DFT results

1. In4AsP3 (#38), (010) facet: r²SCAN surface energy 0.68 J/m2